We ran rev-vdW-DF2//r²SCAN+rVV10 on the reaction [C6H17N2Si]* + HfI4 → I* + [C6H17N2Si]HfI3* at a full inhibitor layer of bis(dimethylamino)dimethylsilane (bound by SiMe2(NMe2)2 → SiC6H17N2* + ½ H2; 1.9 per nm²) on bare Ru(0001) slab (1.57 nm² of surface per supercell) (remark: not checked against measurements; a higher saddle may lie on the way; an unconfirmed saddle) and found that its transition-state energy (relative to the separated reactants) is 0.15 eV and its activation barrier (from the adsorbed state) is 0.59 eV.